Computed values

Ti5V7 (P-3m1), Zr substituting for Ti (next to 6 V), 1 in 15 / SG4 (remark: doubtful: it includes the strain energy of another functional's geometry) / energy of substitution 0.15 eV
Cd5ZnSe3Te3 (P3m1), P substituting for Te (site 2 of 3), 1 in 9 / MACE-MPA-0 (machine-learned potential) / energy of substitution 1.12 eV